Mg4CdAl3Cr4S16 (P2/m) by HSE06 hybrid DFT => ΔHf -1.17 eV/atom